DFT results

compound	system	functional	minimum N-Al distance between adsorbate N and surface Al [Å]	largest change in d(C–N) from the free to the adsorbed molecule [Å]	largest change in d(N–H) from the free to the adsorbed molecule [Å]	largest change in d(C–H) from the free to the adsorbed molecule [Å]
MeNH2 adsorbed on bare NiAl(110)	coverage 1.08 × 10¹⁴ cm⁻², molecular state	r²SCAN+rVV10	2.07	0.018	0.008	-0.007